Calculated properties

When Al (001) bonded to YF₃ (001) is calculated with r2SCAN+rVV10 (remark: this method failed a lab check: a work of adhesion's change between two substrates), the work of separation is 0.53 J/m², the work of adhesion Wad (at most 2γ_metal) is 0.53 J/m² and the Young's contact angle is 124 °. When hexagonal CdS (101̄0) on tetragonal SnF₄ (001) is calculated with r2SCAN+rVV10, the work of separation is 0.24 J/m², the minimum atom–atom distance between film and substrate is 2.99 Å and the interfacial dipole is -0.74 eV. When Pm-3m MgPd(110) on Pnma LaGaO3(001) is calculated with r2SCAN+rVV10 (remark: this method failed a lab check: work of separation), the work of separation is 1.67 J/m². We ran r2SCAN+rVV10 on Rh(111) on TaN(10−11) (ε-TaN structure) (remark: this method failed its lab check) and found that its work of separation is 4.03 J/m², its work of adhesion Wad (at most 2γ_metal) is 4.03 J/m² and its Young's contact angle is 59 °.